Simulation summary

Compound & Symmetry & Theory & Bulk modulus [GPa] \\
\hline
ordered Zr$_{0.5}$Ti$_{0.5}$Sb & P2$_{1}$ & DFT (r2SCAN) & 109 \\